The (10-11) surface plane of tetraindium tritelluride (In$_4$Te$_3$) (R-3m, rhombohedral) (11.1 Å thick film) was studied in DFT-PBEsol (remark: doubtful), where its density of states within about 0.2 eV of the Fermi energy equals 0.333 states/eV per atom. The (1 1 0) surface plane of AgSe (silver selenide) (F-43m, cubic) (12.4 Å thick film) was studied in DFT-PBEsol, where its ⟨d$_{NN}$⟩ equals 2.510 angstrom, its slab thickness between the outermost nuclei equals 10.71 angstrom and its shortest interatomic distance d$_{min}$ equals 2.504 angstrom. The (1 1 0) surface plane of magnesium carbonate (MgCO$_3$) (Pnma, orthorhombic) (9.4 Å thick film) was studied in DFT (LDA) (remark: doubtful: it includes the strain energy of another functional's geometry), where its E$_{surf}$ equals 1.0 J/m². Within AM05, a neutral Li vacancy defect in NaLiClBr (R3m, rhombohedral) (periodic cell with 28 atoms) (remark: doubtful: the moment doesn't fit the electron count, so bands are partly filled on this k-mesh) is found to have a total spin moment per cell of 0.828 Bohr magnetons and a highest spin magnetic moment among all atomic sites of 0.112 Bohr magnetons.